Calculations on the Pd<sub>8</sub>Sn (110) surface [#139] (5.9 Å thick layer) with DFT (PBEsol) yield a surface formation energy of 1.89 J m-2.
With GAM, we obtain for the YNi<sub>4</sub>ZnSn<sub>2</sub> (11-20) surface [#166] (10.5 Å thick layer) (remark: doubtful: it includes the strain energy of another functional's geometry) a surface formation energy of 1.23 J m-2.
With r2SCAN+SOC, we obtain for the Ti<sub>2</sub>Ge (001) surface [#139] (7.1 Å thick layer) a surface formation energy of 1.64 J m-2.
With PBEsol+SOC, we obtain for the UMn<sub>4</sub>P<sub>2</sub> (001) surface [#136] (8.9 Å thick layer) (remark: doubtful) a surface formation energy of 2.85 J m-2.
With hybrid DFT (HSE06), we obtain for the Ta<sub>4</sub>Pt (100) surface [#87] (10.6 Å thick layer) (remark: doubtful: it includes the strain energy of another functional's geometry) a surface formation energy of 2.65 J m-2.
With HSE03, we obtain for the CaMgAl (10-10) surface [#189] (13.5 Å thick layer) (remark: doubtful: it includes the strain energy of another functional's geometry) a surface formation energy of 0.92 J m-2.
With DFT (r2SCAN), we obtain for the Zr<sub>2</sub>Co<sub>2</sub>Al (100) surface [#71] (6.0 Å thick layer) a surface formation energy of 2.09 J m-2.
Calculations on the BaLa<sub>3</sub> (110) surface [#123] (5.2 Å thick layer) with DFT (r2SCAN) yield a surface formation energy of 0.55 J m-2.
With hybrid DFT (HSE06), we obtain for the HfTaNiSi<sub>2</sub> (010) surface [#12] (7.6 Å thick layer) (remark: doubtful: it includes the strain energy of another functional's geometry) a surface formation energy of 2.60 J m-2.
Calculations on the Zr<sub>3</sub>PtPd<sub>2</sub>Al<sub>3</sub> (10-10) surface [#189] (11.9 Å thick layer) with DFT (PBEsol) yield a surface formation energy of 2.07 J m-2.
With DFT (PBEsol), we obtain for the (100) surface of Mg2Cd3S3Se2 [Imm2] (8.3 Å film) a surface formation energy of 0.46 J m-2.
With DFT (r2SCAN), we obtain for the (100) surface of YRh2GaSi [P4/nmm] (8.1 Å film) a surface formation energy of 1.62 J m-2.